Calculated properties

[RPBE] TiPd₂Zn (P4/mmm), +1% biaxial strain in the (001) plane: volume = 15.9 A^3/atom
[LDA] MgSnAs₂ (R3m): enthalpy of formation = -0.22 eV per atom
[PBEsol] WCrO6 (P4/mmm), on the lattice of WMoO6 (remark: doubtful): average nearest-neighbor distance = 1.882 Å, average nearest-neighbor distance at the 6-coordinate Cr site = 1.884 Å
[rev-vdW-DF2] Hf₂PtS₂Se₄ (P3m1): theoretical minimum direct band gap = 1.017 eV